With PET-MAD-S 1.6 (machine-learned potential), we obtain for MgSbF5 (P21/c) (-0.8% biaxial strain in the (010) plane) an atomic volume of 13.5 Å3/atom.
Calculations on tetragonal ordered ZnSe0.5Te0.5 (#115) with PET-OMat-S (machine-learned potential) yield an atomic volume of 26.6 Å3/atom.